DFT results

Compound & Symmetry & Case & Theory & Remark & Substitution energy E_sub [eV] \\
\hline
indium(II) sulfide (InS) & Pnnm, No. 58 & S-site Ge, 1 in 16 & PBEsol & doubtful: it relaxed to a cell whose proportions differ from the given one's by over 8% & 2.76 \\
SrCaNi4Sn2 & P-6m2, No. 187 & Sn-site Ga, 1 in 8 & r²SCAN & - & 0.02 \\
ZrCuSn & P-6m2, No. 187 & Sn-site Pb, 1 in 12 & HSE06 & - & 0.80 \\
LaY3Ga4 & P4/mmm & Pb substituting for Ga, 1 in 16 & r²SCAN+rVV10+SOC & - & 0.32 \\
Ca2Au3Bi & P6/mmm & Na substituting for Ca (next to 12 Au and 2 Ca), 1 in 12 & LDA & doubtful: it includes the strain energy of another functional's geometry & 2.11 \\
zirconium pyrovanadate (ZrV2O7) & Pa-3, No. 205 & Zr-site Ir, 1 in 4 & HSE06 & - & 9.50 \\
PdZn7 & Fm-3m, No. 225 & Pd-site Li, 1 in 4 & MACE-MPA-0 (machine-learned potential) & - & 0.72 \\
ilmenite-type calcium metastannate & - & Ca-site Lu, 1 in 8 & r²SCAN & - & 0.28 \\
W3S4Te2 & Cm, No. 8 & W-site vanadium (next to 5 S and 1 Te), 1 in 9 & PET-MAD-S 1.6+D3(BJ) (machine-learned potential) & - & -0.81 \\
SrCa2Cu2 & P4/mbm, No. 127 & Sr-site La, 1 in 6 & PBEsol & - & -0.07 \\
Cu2Al2Se3Te & C2 & Bi substituting for Se (site 2 of 2), 1 in 12 & MS0 & doubtful: it includes the strain energy of another functional's geometry & 2.50 \\
Ca5Ga2N4 & P2_1/c, No. 14 & Ca-site Sc (site 3 of 3), 1 in 20 & PBEsol & doubtful & -1.48 \\
Sr2Ag & C2/m & Ba substituting for Sr (3-fold site), 1 in 24 & BEEF-vdW & doubtful: it includes the strain energy of another functional's geometry & 0.09 \\
CsRbAuP & Amm2, No. 38 & P-site S (6-fold site), 1 in 8 & r²SCAN & doubtful & -0.23 \\
Ca2Rh4InGa3 & C222, No. 21 & Ca-site La, 1 in 6 & mBEEF & doubtful: it includes the strain energy of another functional's geometry & -0.72 \\
L12 Pt3Al & - & Pt-site Ga, 1 in 24 & PBEsol & - & -0.88 \\
CuAu-I-type PtMn & - & Mn-site Nb, 1 in 16 & HSE06 & doubtful: it includes the strain energy of another functional's geometry & 0.54 \\
Hf3Ti2Ge3 & P6_3/mcm, No. 193 & Ge-site Bi, 1 in 12 & GAM & doubtful: it includes the strain energy of another functional's geometry & 2.49 \\
Sr2Cu3InSn4 & C222, No. 21 & Sr-site Ca, 1 in 6 & MACE-MPA-0 (machine-learned potential) & - & 0.31 \\
Ti3Co2Pd2As4 & Pm, No. 6 & Pd-site Ir (10-fold site), 1 in 6 & PBEsol & - & 0.58 \\
In6AlAs4Sb3 & Cm, No. 8 & In-site Sn (site 3 of 6), 1 in 18 & vdW-DF2 & doubtful: it includes the strain energy of another functional's geometry & 0.39 \\
InAl7P4As4 & Pm, No. 6 & P-site Te (site 2 of 4), 1 in 16 & PBEsol & doubtful & 1.40 \\
SnGe & Cm & Bi substituting for Ge (next to 2 Ge and 2 Sn), 1 in 18 & r²SCAN+SOC & doubtful: it includes the strain energy of another functional's geometry & 0.63 \\
ZnIn2Se4 & I41/amd & Ga substituting for Zn, 1 in 4 & optB88-vdW & doubtful: it includes the strain energy of another functional's geometry & 0.47 \\
Ti4GaC2As & P-6m2 & Nb substituting for Ti (site 2 of 2), 1 in 16 & PET-MAD-S 1.6 (machine-learned potential) & - & 0.34 \\
CsLi2BiBr6 & R-3, No. 148 & Bi-site Ti, 1 in 4 & r²SCAN+rVV10 & - & -2.13 \\
TiCo6P4 & P-6m2, No. 187 & P-site Cl (6-fold site), 1 in 12 & vdW-DF-cx & doubtful: it includes the strain energy of another functional's geometry & 2.67 \\
Ag2In5 & I4/mmm, No. 139 & In-site Cd (site 2 of 3), 1 in 25 & r²SCAN & - & 0.03 \\
M-type gadolinium orthotantalate & - & Ta-site Ir, 1 in 4 & PET-OMat-S (machine-learned potential) & - & 9.03 \\
Sc3AsS2 & P-3m1, No. 164 & As-site Sb, 1 in 4 & SOGGA & - & 1.35 \\
GeS2 & P42/nmc & V substituting for Ge, 1 in 8 & rVV10 & - & -1.17 \\
Pb2SnSe2Te & P-3m1, No. 164 & Te-site Bi, 1 in 4 & rev-vdW-DF2 & doubtful: it includes the strain energy of another functional's geometry & 1.54 \\